Relaxed structures from a DFT study of interstitial He at the Si core of the basal 90° Shockley partial in SiC (P63mc)

They can include metastable forms and reference structures, such as a clean host or a free molecule. Learned potentials proposed many of the starting structures, and made any amorphous part.

The defect in the dipole's cell (C448HeSi448), relaxed in r2SCAN:
897
Lattice="19.5527 -20.1928 -1.5565 17.7566 20.1928 1.5522 0 0 12.3107" pbc="T T T"
C 8.89 -5.504 -0.066
C 17.582 -17.965 -0.014
Si 19.372 -17.342 -0.011
C 19.456 -15.449 -0.012
Si 15.94 -14.795 -0.012
Si 21.244 -14.824 -0.014
C 15.97 -12.905 -0.013
C 21.284 -12.921 -0.016
Si 14.206 -12.275 -0.012
Si 19.512 -12.288 -0.014
Si 24.853 -12.31 -0.023
C 14.205 -10.401 -0.014
C 19.521 -10.395 -0.014
C 24.866 -10.398 -0.018
Si 12.429 -9.79 -0.015
Si 17.743 -9.765 -0.013
Si 23.084 -9.755 -0.015
Si 28.433 -9.761 -0.02
C 12.412 -7.916 -0.021
C 17.721 -7.872 -0.013
C 23.076 -7.844 -0.013
C 28.443 -7.831 -0.013
Si 8.883 -7.353 -0.037
Si 14.171 -7.283 -0.014
Si 19.49 -7.241 -0.012
Si 24.859 -7.197 -0.012
Si 30.237 -7.206 -0.021
C 14.13 -5.406 -0.011
C 19.436 -5.35 -0.01
C 24.83 -5.284 -0.007
C 30.265 -5.29 -0.027
Si 10.645 -4.887 -0.022
Si 5.41 -4.813 -0.024
Si 15.874 -4.748 -0.009
Si 21.201 -4.706 -0.011
Si 32.09 -4.699 -0.016
Si 26.621 -4.617 0.027
C 10.653 -3.056 -0.012
C 5.492 -2.926 -0.022
C 15.773 -2.857 -0.002
C 21.084 -2.81 -0.013
C 32.19 -2.795 -0.019
Si 13.988 -2.254 0
Si 3.792 -2.239 0.008
Si 19.264 -2.197 -0.008
Si 24.638 -2.112 0.01
Si 30.421 -2.132 -0.041
C 13.783 -0.367 0.024
C 19.052 -0.312 -0.004
C 36.015 -0.304 -0.007
C 26.564 -2.68 0.087
C 4.056 -0.346 0.068
Si 5.933 0.243 0.119
Si 11.99 0.228 0.068
Si 27.127 0.558 0.389
Si 9.406 0.204 1.198
C 8.073 -3.028 1.36
Si 25.054 0.544 1.409
C 8.967 2.095 1.409
C 20.233 -17.98 1.531
C 22.12 -15.466 1.526
C 16.807 -15.432 1.526
Si 23.92 -14.851 1.518
Si 18.585 -14.808 1.525
C 13.326 -12.882 1.527
C 18.623 -12.912 1.524
C 23.954 -12.939 1.518
Si 16.857 -12.281 1.525
Si 22.179 -12.295 1.522
C 11.549 -10.41 1.525
C 16.86 -10.398 1.525
C 22.191 -10.394 1.524
C 27.54 -10.408 1.518
Si 9.773 -9.807 1.523
Si 15.084 -9.776 1.525
Si 20.409 -9.762 1.525
Si 25.761 -9.754 1.521
C 9.765 -7.942 1.509
C 15.063 -7.893 1.524
C 20.392 -7.861 1.527
C 25.763 -7.831 1.526
Si 11.53 -7.325 1.524
Si 16.824 -7.256 1.526
Si 22.168 -7.225 1.526
Si 27.55 -7.186 1.53
C 6.257 -5.456 1.513
C 11.509 -5.464 1.526
C 16.772 -5.371 1.529
C 22.119 -5.33 1.528
C 27.559 -5.265 1.543
Si 8.03 -4.877 1.455
Si 13.242 -4.787 1.527
Si 18.526 -4.726 1.529
Si 23.892 -4.675 1.53
Si 29.387 -4.652 1.526
C 2.891 -2.872 1.539
C 13.167 -2.897 1.539
C 18.411 -2.833 1.532
C 23.774 -2.78 1.533
C 29.46 -2.752 1.524
Si 6.374 -2.358 1.523
Si 11.396 -2.311 1.523
Si 16.609 -2.217 1.539
Si 21.936 -2.173 1.531
Si 33.129 -2.174 1.528
C 1.347 -0.317 1.549
C 21.687 -0.291 1.531
C 33.371 -0.282 1.504
Si 19.889 0.329 1.539
Si 35.168 0.336 1.525
Si 29.928 0.398 1.53
C 3.354 2.194 1.548
C 14.38 2.177 1.547
C 19.721 2.221 1.541
Si 5.182 2.796 1.541
Si 10.752 2.757 1.512
Si 16.152 2.821 1.543
Si 21.465 2.866 1.54
Si 31.859 2.894 1.544
C 5.249 4.697 1.532
C 10.687 4.659 1.527
C 16.066 4.712 1.54
C 21.394 4.751 1.545
C 31.921 4.78 1.543
Si 7.056 5.308 1.505
Si 12.468 5.315 1.536
Si 17.836 5.355 1.541
Si 28.424 5.459 1.549
C 7.077 7.23 1.523
C 12.443 7.226 1.537
C 17.797 7.25 1.541
C 23.117 7.284 1.547
C 28.425 7.323 1.543
Si 10.654 7.854 1.534
Si 16.012 7.869 1.54
Si 21.34 7.888 1.543
Si 26.65 7.917 1.548
C 10.658 9.772 1.537
C 16.007 9.764 1.541
C 21.328 9.766 1.541
C 26.644 9.777 1.538
Si 14.23 10.401 1.54
Si 19.558 10.396 1.541
Si 24.867 10.384 1.539
C 14.253 12.307 1.543
C 19.572 12.286 1.542
C 24.866 12.251 1.533
Si 16.041 12.928 1.543
Si 21.348 12.898 1.54
C 16.099 14.822 1.546
C 21.39 14.78 1.54
Si 17.894 15.449 1.546
Si 16.262 17.993 1.549
Si 27.654 -2.089 1.624
C 11.155 -0.422 1.589
C 16.39 -0.331 1.556
Si 3.154 0.302 1.565
Si 14.569 0.284 1.58
C 30.083 2.291 1.56
C 24.901 2.396 1.555
Si 26.656 2.998 1.61
C 26.662 4.852 1.577
Si 23.144 5.406 1.552
C 18.009 17.345 1.552
C 6.746 -0.523 1.755
C 28.132 -0.219 1.761
C 8.278 -0.527 2.468
Si 8.809 -2.358 2.903
Si 8.883 -7.34 3.043
C 8.879 -5.48 3.017
Si 10.618 -4.832 3.047
Si 24.678 -2.118 3.043
C 24.403 -0.235 3.004
C 30.819 -0.247 3.019
Si 7.942 2.719 2.968
C 7.954 4.642 3.022
C 17.576 -17.965 3.065
Si 19.368 -17.341 3.067
C 19.453 -15.448 3.065
Si 15.95 -14.782 3.066
Si 21.241 -14.823 3.063
C 15.977 -12.897 3.066
C 21.282 -12.92 3.061
Si 14.208 -12.277 3.067
Si 19.511 -12.288 3.064
Si 24.855 -12.312 3.054
C 14.207 -10.404 3.065
C 19.52 -10.396 3.064
C 24.867 -10.399 3.06
Si 12.432 -9.795 3.063
Si 17.742 -9.767 3.065
Si 23.085 -9.756 3.062
Si 28.433 -9.76 3.06
C 12.418 -7.926 3.057
C 17.72 -7.874 3.065
C 23.077 -7.845 3.065
C 28.443 -7.83 3.069
Si 14.173 -7.284 3.061
Si 19.489 -7.242 3.066
Si 24.859 -7.199 3.065
Si 30.236 -7.205 3.07
C 14.133 -5.407 3.062
C 19.434 -5.352 3.068
C 24.832 -5.289 3.066
C 30.264 -5.288 3.078
Si 5.41 -4.818 3.062
Si 15.874 -4.746 3.068
Si 21.199 -4.708 3.067
Si 32.09 -4.698 3.07
Si 26.622 -4.622 3.073
C 5.498 -2.941 3.07
C 10.575 -2.937 3.053
C 15.77 -2.853 3.075
C 21.078 -2.815 3.068
C 32.187 -2.802 3.074
C 26.568 -2.689 3.081
Si 3.787 -2.248 3.078
Si 13.979 -2.248 3.082
Si 19.261 -2.199 3.072
Si 30.415 -2.11 3.065
C 3.974 -0.35 3.107
C 13.698 -0.366 3.137
C 19.042 -0.315 3.071
C 36.006 -0.303 3.075
Si 5.767 0.24 3.143
Si 0.507 0.321 3.092
Si 17.244 0.311 3.083
Si 22.547 0.361 3.051
Si 32.566 0.36 3.052
C 6.069 2.131 3.064
C 11.661 2.119 3.083
C 17.068 2.204 3.08
C 22.35 2.248 3.082
C 32.711 2.255 3.077
Si 2.489 2.83 3.09
Si 13.452 2.782 3.086
Si 18.822 2.844 3.078
Si 24.065 2.935 3.105
Si 34.486 2.871 3.075
Si 29.276 3.001 3.096
C 13.376 4.681 3.077
C 18.739 4.731 3.079
C 24.027 4.805 3.103
C 29.3 4.853 3.084
Si 9.758 5.279 3.061
Si 15.156 5.335 3.079
Si 20.498 5.374 3.082
Si 25.78 5.448 3.11
Si 31.07 5.437 3.082
C 9.758 7.208 3.071
C 15.121 7.238 3.079
C 20.462 7.263 3.082
C 25.768 7.314 3.092
Si 7.978 7.863 3.065
Si 13.333 7.86 3.078
Si 18.682 7.878 3.08
Si 23.993 7.905 3.086
Si 29.31 7.919 3.082
C 13.332 9.766 3.079
C 18.672 9.765 3.08
C 23.983 9.771 3.079
Si 11.553 10.418 3.077
Si 16.898 10.398 3.08
Si 22.211 10.391 3.079
C 11.57 12.342 3.081
C 16.92 12.296 3.081
C 22.217 12.271 3.078
Si 13.369 12.948 3.081
Si 18.7 12.917 3.081
Si 23.99 12.868 3.072
C 13.416 14.848 3.083
C 18.755 14.807 3.084
Si 20.541 15.427 3.082
Si 15.226 15.465 3.084
C 15.337 17.364 3.087
Si 18.915 17.979 3.092
Si 11.82 0.219 3.184
C 27.524 2.386 3.156
Si 27.871 0.574 3.457
Si 8.34 0.213 4.29
C 8.059 -3.007 4.493
Si 29.97 0.542 4.477
C 8.796 2.081 4.499
C 20.232 -17.979 4.605
Si 22.038 -17.359 4.608
C 22.119 -15.464 4.6
C 16.805 -15.435 4.605
Si 18.584 -14.81 4.605
Si 23.919 -14.849 4.593
C 13.322 -12.889 4.606
C 18.623 -12.913 4.604
C 23.953 -12.938 4.593
Si 16.857 -12.281 4.605
Si 22.178 -12.295 4.599
C 11.55 -10.41 4.602
C 16.86 -10.397 4.605
C 22.191 -10.394 4.601
C 27.539 -10.41 4.595
Si 9.773 -9.808 4.598
Si 15.084 -9.775 4.603
Si 20.409 -9.761 4.603
Si 25.761 -9.754 4.599
C 9.766 -7.945 4.582
C 15.062 -7.891 4.602
C 20.393 -7.86 4.604
C 25.761 -7.83 4.604
Si 11.528 -7.323 4.587
Si 16.824 -7.256 4.604
Si 22.17 -7.223 4.604
Si 27.545 -7.179 4.609
C 6.258 -5.462 4.595
C 11.507 -5.458 4.58
C 16.771 -5.371 4.606
C 22.125 -5.325 4.605
C 27.535 -5.244 4.621
Si 8.021 -4.868 4.553
Si 13.248 -4.798 4.601
Si 18.525 -4.726 4.607
Si 23.903 -4.668 4.604
Si 29.34 -4.605 4.604
C 2.894 -2.866 4.618
C 13.182 -2.918 4.61
C 18.409 -2.834 4.61
C 23.807 -2.765 4.597
C 29.338 -2.63 4.6
Si 11.415 -2.365 4.623
Si 6.378 -2.299 4.606
Si 16.61 -2.217 4.614
Si 21.947 -2.172 4.601
Si 33.131 -2.175 4.606
C 1.363 -0.318 4.639
C 16.403 -0.331 4.621
C 21.688 -0.292 4.58
C 33.363 -0.282 4.607
Si 14.593 0.286 4.637
Si 19.887 0.328 4.601
Si 35.162 0.337 4.616
Si 25.115 0.39 4.602
C 3.369 2.188 4.632
C 14.396 2.18 4.62
C 19.717 2.221 4.616
C 24.955 2.288 4.635
C 30.141 2.392 4.624
Si 10.682 2.684 4.595
Si 5.203 2.782 4.624
Si 16.159 2.824 4.618
Si 21.459 2.866 4.618
Si 31.892 2.937 4.618
C 10.654 4.619 4.606
C 5.256 4.687 4.612
C 16.07 4.714 4.617
C 21.391 4.752 4.621
C 31.941 4.809 4.619
Si 7.064 5.294 4.584
Si 12.451 5.295 4.613
Si 17.839 5.356 4.618
Si 23.138 5.419 4.629
Si 28.425 5.449 4.633
C 7.08 7.222 4.6
C 12.435 7.215 4.614
C 17.798 7.251 4.619
C 23.113 7.293 4.625
C 28.425 7.317 4.624
Si 10.652 7.854 4.61
Si 16.013 7.87 4.617
Si 21.338 7.891 4.621
Si 26.651 7.915 4.627
C 10.658 9.772 4.614
C 16.007 9.764 4.618
C 21.327 9.768 4.618
C 26.644 9.775 4.615
Si 14.23 10.403 4.617
Si 19.557 10.396 4.619
Si 24.868 10.385 4.616
C 14.253 12.31 4.619
C 19.571 12.286 4.619
C 24.867 12.255 4.61
Si 16.042 12.929 4.62
Si 21.347 12.898 4.618
C 16.098 14.823 4.623
C 21.39 14.778 4.619
Si 17.894 15.45 4.624
C 18.008 17.348 4.63
Si 16.259 17.994 4.628
Si 27.379 -2.061 4.674
C 6.595 -0.403 4.684
Si 3.182 0.297 4.664
Si 26.666 2.978 4.681
C 26.66 4.837 4.653
C 11.024 -0.535 4.833
C 26.89 -0.23 4.807
C 9.483 -0.555 5.509
Si 8.975 -2.387 5.967
C 17.58 -17.965 6.14
Si 19.371 -17.342 6.144
C 19.455 -15.449 6.143
Si 15.939 -14.796 6.143
Si 21.244 -14.824 6.141
C 15.97 -12.905 6.143
C 21.284 -12.921 6.139
Si 14.206 -12.275 6.143
Si 19.512 -12.288 6.141
Si 24.853 -12.31 6.132
C 14.205 -10.402 6.142
C 19.521 -10.396 6.141
C 24.865 -10.398 6.137
Si 12.429 -9.79 6.14
Si 17.742 -9.765 6.142
Si 23.084 -9.756 6.14
Si 28.433 -9.762 6.135
C 12.412 -7.917 6.135
C 17.72 -7.873 6.143
C 23.076 -7.845 6.143
C 28.443 -7.833 6.142
Si 8.883 -7.353 6.118
Si 14.171 -7.283 6.141
Si 19.489 -7.241 6.143
Si 24.858 -7.198 6.143
Si 30.236 -7.208 6.133
C 8.89 -5.504 6.09
C 14.13 -5.406 6.144
C 19.435 -5.351 6.145
C 24.829 -5.286 6.149
C 30.262 -5.29 6.128
Si 10.645 -4.887 6.134
Si 5.41 -4.813 6.132
Si 15.874 -4.748 6.146
Si 21.2 -4.706 6.144
Si 32.084 -4.691 6.139
C 10.653 -3.056 6.143
C 5.492 -2.926 6.134
C 21.082 -2.811 6.141
C 32.166 -2.785 6.135
Si 19.263 -2.198 6.147
Si 30.377 -2.108 6.122
C 24.23 -0.259 6.104
C 36.014 -0.304 6.148
C 30.643 -0.217 6.081
Si 22.485 0.352 6.129
Si 32.498 0.37 6.125
C 11.688 2.121 6.138
Si 7.953 2.722 6.087
Si 13.464 2.794 6.15
C 7.958 4.645 6.122
Si 9.759 5.282 6.141
C 9.758 7.21 6.148
Si 7.978 7.863 6.142
Si 26.619 -4.619 6.182
C 15.773 -2.857 6.153
C 26.563 -2.684 6.243
Si 13.988 -2.254 6.156
Si 3.792 -2.239 6.163
Si 24.639 -2.114 6.165
C 13.783 -0.367 6.18
C 4.057 -0.346 6.224
C 19.051 -0.313 6.15
Si 11.99 0.228 6.223
Si 0.502 0.322 6.165
Si 17.238 0.311 6.163
C 6.099 2.14 6.18
C 17.065 2.203 6.16
C 22.343 2.247 6.152
C 32.699 2.256 6.156
C 27.513 2.354 6.232
Si 18.822 2.841 6.157
Si 24.063 2.936 6.157
Si 29.267 2.947 6.178
Si 34.482 2.867 6.157
C 13.381 4.687 6.152
C 18.739 4.729 6.158
C 24.025 4.805 6.16
C 29.292 4.82 6.17
Si 15.159 5.338 6.154
Si 20.498 5.373 6.16
Si 25.78 5.444 6.184
Si 31.063 5.425 6.16
C 15.123 7.239 6.155
C 20.462 7.262 6.16
C 25.768 7.311 6.168
Si 13.334 7.858 6.152
Si 18.682 7.878 6.158
Si 23.993 7.905 6.163
Si 29.31 7.92 6.16
C 13.334 9.764 6.154
C 18.672 9.765 6.158
C 23.983 9.771 6.156
Si 11.556 10.413 6.154
Si 16.898 10.398 6.157
Si 22.211 10.39 6.157
C 11.575 12.331 6.157
C 16.919 12.297 6.159
C 22.217 12.27 6.156
Si 13.37 12.947 6.16
Si 18.701 12.918 6.159
Si 23.991 12.865 6.151
C 13.42 14.847 6.163
C 18.755 14.808 6.161
Si 20.541 15.429 6.16
Si 15.227 15.465 6.162
C 15.338 17.363 6.166
Si 18.917 17.979 6.172
Si 5.934 0.243 6.275
Si 27.166 0.537 6.535
Si 9.406 0.204 7.353
C 8.073 -3.028 7.515
Si 8.03 -4.877 7.61
Si 25.072 0.536 7.561
C 8.967 2.095 7.565
C 20.233 -17.98 7.686
C 22.12 -15.466 7.681
C 16.807 -15.433 7.681
Si 23.92 -14.851 7.673
Si 18.585 -14.808 7.68
C 13.326 -12.883 7.683
C 18.623 -12.912 7.68
C 23.954 -12.939 7.673
Si 16.857 -12.281 7.68
Si 22.179 -12.295 7.678
C 11.549 -10.41 7.681
C 16.86 -10.398 7.68
C 22.191 -10.394 7.679
C 27.54 -10.409 7.674
Si 9.773 -9.807 7.678
Si 15.084 -9.776 7.681
Si 20.408 -9.762 7.681
Si 25.76 -9.755 7.676
C 9.765 -7.943 7.665
C 15.063 -7.893 7.679
C 20.391 -7.862 7.682
C 25.762 -7.832 7.681
Si 11.53 -7.325 7.679
Si 16.824 -7.257 7.682
Si 22.167 -7.226 7.682
Si 27.55 -7.19 7.685
C 6.257 -5.456 7.668
C 11.509 -5.464 7.682
C 16.772 -5.371 7.684
C 22.117 -5.331 7.683
C 27.558 -5.27 7.696
Si 13.242 -4.787 7.682
Si 18.526 -4.726 7.684
Si 23.89 -4.676 7.685
Si 29.387 -4.66 7.682
C 2.892 -2.872 7.693
C 13.168 -2.896 7.694
C 18.411 -2.833 7.687
C 23.769 -2.782 7.685
C 29.456 -2.762 7.681
Si 6.374 -2.358 7.678
Si 11.396 -2.311 7.678
Si 16.609 -2.217 7.694
Si 21.933 -2.174 7.684
Si 33.123 -2.175 7.678
C 11.155 -0.422 7.744
C 1.348 -0.317 7.703
C 16.389 -0.331 7.711
C 21.685 -0.292 7.683
C 33.365 -0.282 7.654
Si 3.154 0.302 7.72
Si 14.568 0.284 7.735
Si 19.888 0.329 7.693
Si 35.165 0.335 7.678
Si 29.926 0.393 7.682
C 3.354 2.194 7.703
C 14.38 2.177 7.702
C 19.721 2.221 7.695
C 30.083 2.287 7.716
C 24.908 2.389 7.709
Si 5.183 2.796 7.696
Si 10.752 2.757 7.667
Si 16.151 2.821 7.698
Si 21.465 2.866 7.694
Si 31.858 2.893 7.7
C 5.249 4.697 7.687
C 10.687 4.659 7.682
C 16.066 4.712 7.695
C 21.393 4.751 7.7
C 26.664 4.847 7.731
C 31.921 4.779 7.699
Si 7.056 5.308 7.66
Si 12.468 5.315 7.691
Si 17.836 5.355 7.696
Si 23.144 5.406 7.707
Si 28.425 5.458 7.705
C 7.077 7.23 7.678
C 12.443 7.226 7.692
C 17.797 7.25 7.696
C 23.117 7.284 7.702
C 28.425 7.323 7.698
Si 10.654 7.853 7.689
Si 16.012 7.869 7.695
Si 21.34 7.888 7.699
Si 26.65 7.917 7.704
C 10.658 9.771 7.692
C 16.007 9.764 7.696
C 21.328 9.765 7.696
C 26.644 9.777 7.693
Si 14.23 10.401 7.695
Si 19.558 10.396 7.696
Si 24.867 10.384 7.694
C 14.253 12.307 7.697
C 19.572 12.286 7.697
C 24.866 12.251 7.688
Si 16.042 12.928 7.698
Si 21.348 12.898 7.695
C 16.098 14.823 7.7
C 21.391 14.78 7.696
Si 17.894 15.449 7.701
C 18.008 17.345 7.707
Si 16.26 17.994 7.704
Si 27.662 -2.094 7.756
Si 26.661 2.991 7.762
C 6.746 -0.523 7.91
C 28.156 -0.24 7.901
C 8.278 -0.527 8.623
Si 8.809 -2.358 9.058
Si 7.942 2.719 9.123
C 17.577 -17.965 9.22
Si 19.368 -17.341 9.222
C 19.453 -15.448 9.22
Si 15.95 -14.782 9.222
Si 21.242 -14.822 9.218
C 15.977 -12.897 9.221
C 21.282 -12.92 9.217
Si 14.208 -12.277 9.223
Si 19.511 -12.288 9.219
Si 24.855 -12.312 9.21
C 14.207 -10.404 9.221
C 19.52 -10.396 9.22
C 24.867 -10.399 9.215
Si 12.432 -9.795 9.218
Si 17.742 -9.767 9.22
Si 23.084 -9.757 9.218
Si 28.433 -9.761 9.215
C 12.418 -7.927 9.213
C 17.72 -7.874 9.221
C 23.076 -7.846 9.22
C 28.443 -7.832 9.225
Si 8.883 -7.34 9.199
Si 14.173 -7.284 9.216
Si 19.489 -7.242 9.221
Si 24.858 -7.201 9.22
Si 30.238 -7.211 9.223
C 8.879 -5.48 9.173
C 14.133 -5.407 9.217
C 19.434 -5.352 9.223
C 24.83 -5.291 9.221
C 30.268 -5.3 9.229
Si 5.41 -4.819 9.218
Si 10.618 -4.832 9.202
Si 15.874 -4.747 9.223
Si 21.198 -4.708 9.223
Si 32.092 -4.701 9.224
Si 26.619 -4.628 9.223
C 5.498 -2.941 9.225
C 10.575 -2.937 9.208
C 15.77 -2.853 9.231
C 21.078 -2.815 9.223
C 32.192 -2.806 9.228
C 26.555 -2.696 9.214
Si 3.787 -2.248 9.233
Si 13.979 -2.248 9.238
Si 19.261 -2.199 9.227
Si 24.669 -2.118 9.192
Si 30.419 -2.122 9.219
C 19.042 -0.315 9.226
C 30.824 -0.253 9.168
C 36.006 -0.303 9.228
C 24.394 -0.236 9.152
Si 0.507 0.321 9.246
Si 17.244 0.311 9.239
Si 22.544 0.361 9.201
Si 32.568 0.358 9.206
C 6.069 2.131 9.219
C 11.661 2.119 9.238
C 17.068 2.204 9.235
C 22.349 2.248 9.236
C 32.712 2.254 9.232
Si 2.489 2.83 9.245
Si 13.452 2.782 9.242
Si 18.822 2.844 9.232
Si 34.487 2.87 9.231
C 7.954 4.641 9.178
C 13.376 4.681 9.232
C 18.739 4.731 9.234
C 29.299 4.85 9.24
Si 9.758 5.279 9.216
Si 15.156 5.334 9.235
Si 20.498 5.374 9.237
Si 31.07 5.436 9.237
C 9.758 7.207 9.226
C 15.121 7.238 9.234
C 20.462 7.263 9.237
C 25.768 7.313 9.246
Si 7.978 7.863 9.221
Si 13.333 7.859 9.233
Si 18.682 7.878 9.235
Si 23.993 7.905 9.241
Si 29.31 7.919 9.238
C 13.332 9.765 9.234
C 18.672 9.765 9.235
C 23.983 9.771 9.234
Si 11.554 10.417 9.231
Si 16.899 10.398 9.235
Si 22.211 10.391 9.235
C 11.571 12.339 9.234
C 16.92 12.296 9.236
C 22.217 12.27 9.233
Si 13.368 12.949 9.234
Si 18.7 12.917 9.236
Si 23.991 12.868 9.227
C 13.415 14.849 9.235
C 18.755 14.807 9.239
Si 20.541 15.427 9.237
Si 15.225 15.466 9.238
C 15.333 17.364 9.24
Si 18.915 17.979 9.247
C 3.974 -0.35 9.262
C 13.698 -0.366 9.292
Si 5.767 0.24 9.298
Si 11.82 0.219 9.339
C 27.527 2.375 9.31
Si 24.065 2.933 9.257
Si 29.276 2.998 9.251
C 24.027 4.804 9.256
Si 25.78 5.447 9.264
Si 27.871 0.56 9.613
Si 8.34 0.213 10.445
C 8.058 -3.007 10.648
Si 29.99 0.541 10.63
Si 23.919 -14.849 10.748
C 23.953 -12.938 10.749
C 9.766 -7.945 10.737
Si 11.528 -7.323 10.743
C 6.258 -5.463 10.75
C 11.507 -5.458 10.735
Si 8.021 -4.868 10.709
Si 29.349 -4.611 10.75
C 29.358 -2.662 10.736
C 21.686 -0.292 10.733
Si 25.101 0.392 10.748
C 8.796 2.081 10.654
Si 7.064 5.294 10.739
C 20.232 -17.978 10.76
Si 22.038 -17.359 10.763
C 22.12 -15.464 10.756
C 16.806 -15.434 10.76
Si 18.585 -14.809 10.76
C 13.322 -12.89 10.761
C 18.623 -12.913 10.759
Si 16.857 -12.281 10.76
Si 22.178 -12.295 10.755
C 11.55 -10.41 10.758
C 16.86 -10.397 10.76
C 22.191 -10.394 10.757
C 27.539 -10.41 10.751
Si 9.773 -9.808 10.753
Si 15.084 -9.775 10.759
Si 20.409 -9.761 10.758
Si 25.761 -9.754 10.755
C 15.062 -7.891 10.757
C 20.393 -7.86 10.76
C 25.761 -7.83 10.759
Si 16.824 -7.256 10.759
Si 22.17 -7.223 10.759
Si 27.545 -7.178 10.763
C 16.771 -5.371 10.762
C 22.125 -5.325 10.761
C 27.537 -5.243 10.774
Si 13.248 -4.798 10.756
Si 18.526 -4.726 10.763
Si 23.903 -4.668 10.759
C 2.894 -2.866 10.773
C 13.182 -2.918 10.766
C 18.41 -2.833 10.766
C 23.806 -2.765 10.751
Si 11.415 -2.365 10.778
Si 6.378 -2.299 10.761
Si 16.61 -2.217 10.77
Si 21.946 -2.171 10.756
Si 33.14 -2.177 10.758
Si 27.347 -2.082 10.796
C 6.594 -0.403 10.84
C 1.362 -0.318 10.794
C 16.403 -0.331 10.777
C 33.37 -0.284 10.76
Si 3.182 0.297 10.819
Si 14.594 0.286 10.793
Si 19.887 0.328 10.755
Si 35.165 0.336 10.77
C 3.369 2.188 10.787
C 14.396 2.18 10.775
C 19.716 2.221 10.77
C 24.95 2.29 10.788
C 30.142 2.391 10.779
Si 10.682 2.684 10.751
Si 5.202 2.782 10.78
Si 16.159 2.824 10.774
Si 21.458 2.866 10.772
Si 31.894 2.937 10.775
Si 26.663 2.975 10.833
C 10.654 4.619 10.762
C 5.256 4.687 10.767
C 16.071 4.714 10.772
C 21.391 4.752 10.776
C 26.66 4.836 10.806
C 31.941 4.809 10.775
Si 12.451 5.295 10.768
Si 17.839 5.356 10.774
Si 23.138 5.419 10.783
Si 28.424 5.448 10.788
C 7.08 7.222 10.756
C 12.435 7.215 10.77
C 17.799 7.251 10.774
C 23.113 7.292 10.779
C 28.425 7.316 10.779
Si 10.652 7.854 10.766
Si 16.013 7.869 10.772
Si 21.338 7.891 10.776
Si 26.651 7.915 10.782
C 10.658 9.772 10.769
C 16.007 9.764 10.773
C 21.327 9.768 10.774
C 26.643 9.775 10.77
Si 14.23 10.403 10.772
Si 19.557 10.396 10.774
Si 24.868 10.385 10.771
C 14.253 12.309 10.773
C 19.571 12.286 10.775
C 24.867 12.255 10.765
Si 16.042 12.929 10.775
Si 21.347 12.897 10.773
C 16.098 14.823 10.776
C 21.39 14.778 10.774
Si 17.894 15.45 10.778
C 18.008 17.348 10.784
Si 16.259 17.994 10.781
C 26.857 -0.228 10.949
C 11.024 -0.535 10.988
C 9.483 -0.555 11.665
Si 8.975 -2.387 12.123
He 28.64 -0.998 12.107
C 30.681 -0.217 12.241
Si 7.953 2.722 12.242
C 24.222 -0.258 12.258
Si 0.502 0.322 12.32
Si 17.238 0.311 12.319
Si 22.48 0.352 12.284
Si 32.511 0.371 12.283
C 6.099 2.14 12.335
C 11.688 2.12 12.294
C 17.065 2.203 12.316
C 22.34 2.248 12.307
C 32.704 2.258 12.312
Si 13.464 2.794 12.305
Si 18.822 2.841 12.313
Si 24.059 2.939 12.311
Si 29.265 2.946 12.334
Si 34.484 2.869 12.313
C 7.958 4.645 12.277
C 13.381 4.687 12.308
C 18.739 4.729 12.313
C 24.024 4.806 12.315
C 29.292 4.819 12.325
Si 9.759 5.282 12.296
Si 15.159 5.338 12.309
Si 20.499 5.373 12.315
Si 25.78 5.445 12.338
Si 31.063 5.425 12.315
C 9.759 7.21 12.303
C 15.123 7.239 12.31
C 20.462 7.262 12.315
C 25.768 7.311 12.323
Si 7.978 7.863 12.298
Si 13.334 7.858 12.308
Si 18.682 7.878 12.314
Si 23.993 7.904 12.318
Si 29.31 7.92 12.315
C 13.334 9.764 12.309
C 18.672 9.765 12.313
C 23.983 9.771 12.311
Si 11.556 10.413 12.31
Si 16.898 10.398 12.313
Si 22.211 10.39 12.312
C 11.576 12.33 12.313
C 16.919 12.297 12.314
C 22.217 12.27 12.311
Si 13.371 12.945 12.314
Si 18.7 12.918 12.314
Si 23.991 12.865 12.306
C 13.422 14.843 12.317
C 18.755 14.808 12.316
Si 20.541 15.429 12.316
Si 15.229 15.464 12.317
C 15.344 17.362 12.32
Si 18.916 17.979 12.327
C 27.505 2.362 12.388
